[rev-vdW-DF2] MoPI (P6_3mc), sheet, 1-layer: cleaving energy = 0.9 J/m²
[PBE] Ti5Ge3 (P63/mcm): lattice constant a = 7.584 Å, c lattice constant = 5.215 Å; vs experiment: a = 7.56, c = 5.23 Å (D8_8)
[LDA] NiO8ICl (R3), sheet, 2L (remark: doubtful): ionization potential = 7.9 eV
[AM05] SbAs3 (R3m): ΔHf = 0.0 eV per atom
[r²SCAN+rVV10] Nb5Te4 (I4/m), neutral Te interstitial, 27-atom cell, Nb-rich (remark: doubtful: it includes the strain energy of another functional's geometry): energy of formation = 6.9 eV
[PBE] (1 1 0) bcc elemental iron surface, d_slab = 9.9 Å: work function Φ = 4.8 eV; vs experiment: work function = 5 eV (single crystal, (110) face, clean surface)
[PBE+D4] Be2Li (Fd-3m), V_Li^{0}, Be-rich limit, 48-atom supercell (remark: doubtful: it includes the strain energy of another functional's geometry): energy of formation = 2.4 eV
[r²SCAN+D3(BJ)] WSeTe (P-3m1), sheet, 4L: ⟨dNN⟩ = 2.601 Å, thickness t measured between outermost atomic centres = 23.76 Å, mean interlayer d-spacing = 6.737 Å